According to HSE06@PBE, CdZn3Se2Te2 (Pm) (at 1 GPa) has a theoretical band gap of 1.44 eV.
According to GGA-PBEsol, SnRh<sub>2</sub>V (#139) (+1% equibiaxial strain in (001), other strain components zero) has a net moment of 0.30 μB/atom.